First-principles data

DFT (PBEsol) gives rhombohedral InB4N2As3 (R3m, #160) an E_f of 0.09 eV per atom.
PET-OMat-S (machine-learned potential) predicts that rhombohedral Sn5STe4 (R-3m, #166) has an E_f of -0.31 eV per atom.
DFT (r2SCAN) predicts that rhombohedral Ni2MnTaO6 (R3, #146) has an E_f of -2.03 eV per atom.
Experimentally, Bi2S3 (Pnma) has a formation enthalpy of -143 kJ/mol, or -0.296 eV/atom (298 K). PET-OMAD-S (machine-learned potential) predicts that rhombohedral Bi2S3 (R-3m, #166) has an E_f of 0.15 eV per atom.
optPBE-vdW gives trigonal PdRuF6 (P3, #143) (remark: doubtful: it includes the strain energy of another functional's geometry) an E_f of -1.60 eV per atom.
PET-OMAD-S (machine-learned potential) predicts that tetragonal GeIn2Te4 (I-4m2, #119) has an E_f of -0.12 eV per atom.
hybrid DFT (HSE06) predicts that MnFeCo3Ni2Pd (C2/m) (remark: doubtful: it includes the strain energy of another functional's geometry) has an E_f of -0.25 eV per atom.
PET-OMat-S (machine-learned potential) predicts that monoclinic In3Ga5As7Sb (Pm, #6) has an E_f of -0.23 eV per atom.